DFT results

freestanding ZrO2 membrane with (111) faces and 8 cation layers, derived from the polar oIII polymorph (Pca2_1), polar c axis, 4 O replaced with F (2 F per O) on each face of a 46 Å² surface cell by r2SCAN+rVV10 (remark: not checked against measurements; includes the effect of the field from its faces' net charge) -> excess stress per face along the cell's 7.17 Å edge (positive if tensile) -0.57 N/m, excess stress per face perpendicular to the cell's 7.17 Å edge (positive if tensile) -0.81 N/m, magnitude of the shear excess stress per face along the cell's 7.17 Å edge 0.34 N/m